Calculations on Sr2In3Sn3 (Pmmm, orthorhombic) with r²SCAN yield a plasma frequency of 6.27 eV, a rms Fermi velocity of 9.38 ×10⁵ m/s, a resistivity times mean free path of 12.7 ×10⁻¹⁶ Ω m², a lowest plasma frequency of 5.89 eV, a highest plasma frequency of 6.59 eV and a resistivity times mean free path along best axis of 11.5 ×10⁻¹⁶ Ω m².
Calculations on Y3Cu (Immm, orthorhombic) with r²SCAN yield a volume of 27.0 Å³/atom.
Calculations on Ti3Se2 (I4/mmm, tetragonal) with r2SCAN+rVV10 yield a colour CIELAB (L*) of 69, a colour CIELAB (a*) of 3, a colour CIELAB (b*) of 1 and a colour CIELAB (C*) of 3.
With r2SCAN+rVV10, we obtain for CsLiNp2Se4 (Cmcm) a net magnetic moment of 0.00 μB/atom.
With r2SCAN+rVV10, we obtain for Tl2BiAuCl6 (P1, triclinic) a mean Bader charge (Tl) of 0.76 e, a mean Bader charge (Bi) of 1.72 e, a mean Bader charge (Au) of 0.34 e and a mean Bader charge (Cl) of -0.60 e.
Calculations on SrGeO3 (Pm-3m) with r²SCAN yield an electrons per atom (filled shells, Ge 4s) of 0.6, a band centre from the valence band top (filled shells, Ge 4s) of -8.50 eV, an electrons per atom (filled shells, Ge 4p) of 1.0, a band centre from the valence band top (filled shells, Ge 4p) of -5.28 eV, an electrons per atom (filled shells, O 2p) of 5.2 and a band centre from the valence band top (filled shells, O 2p) of -2.43 eV.
Calculations on YSc2SnB (P4/mmm, tetragonal) with r²SCAN yield an electrons per atom (filled shells, Y 4d) of 2.1, a band centre from the Fermi level (filled shells, Y 4d) of -2.07 eV, an electrons per atom (filled shells, Sc 3d) of 1.7, a band centre from the Fermi level (filled shells, Sc 3d) of -1.49 eV, an electrons per atom (filled shells, Sn 5s) of 1.4 and a band centre from the Fermi level (filled shells, Sn 5s) of -7.25 eV.
Calculations on La5AgZn4 (P4/mmm) with r²SCAN yield an electrons per atom (filled shells, Zn 3d) of 9.9 and a band centre from the Fermi level (filled shells, Zn 3d) of -7.15 eV.
Calculations on SrCa8Pd6 (R-3, rhombohedral) with r²SCAN yield a reflectance (450 nm) of 43 %, a reflectance (550 nm) of 52 %, a reflectance (633 nm) of 61 % and a reflectance (650 nm) of 62 %.
Calculations on La2NiIn8 (P4/mmm, tetragonal) with r²SCAN yield an interband ε2 (0.5 eV) of 77, an interband ε2 (0.75 eV) of 50, an interband ε2 (1 eV) of 38, an interband ε2 (1.25 eV) of 36, an interband ε2 (1.5 eV) of 34 and an interband ε2 (2 eV) of 27.
Calculations on Cu4PtO5 (P2/m, monoclinic) with r2SCAN+U yield a nearest neighbours (Cu–O) of 1.94 Å and a nearest neighbours (Pt–O) of 2.02 Å.
With r²SCAN, we obtain for La2Zn4GaGe3 (P-4m2, tetragonal) a mean interband ε2 from 800 to 2500 nm of 36.
Calculations on La3Ni2Ir7 (R-3m, rhombohedral) with r²SCAN yield an interband ε2 (3 eV) of 17 and an interband ε2 (5 eV) of 8.2.
Calculations on Li2PbThS4 (P2/m, monoclinic) with r2SCAN shifted to the HSE06 gap yield a refractive index at long wavelengths of 2.55, an electronic permittivity of 6.49, a refractive index at 589 nm of 2.73, a birefringence at long wavelengths of 0.171, a birefringence at 589 nm of 0.213 and an onset of direct absorption at 1 per μm of 3.18 eV.
With r²SCAN, we obtain for PrZn5 (P6/mmm) a volume of 17.4 Å³/atom.
With r2SCAN+rVV10, we obtain for Y2BiSb (I41/amd) a field gradient Vzz (Sb) of -1.24 ×10²¹ V/m², a field gradient's asymmetry (Sb) of 0.00, a quadrupole coupling size (Sb) of 16.3 MHz and a highest NQR line (Sb) of 4.89 MHz.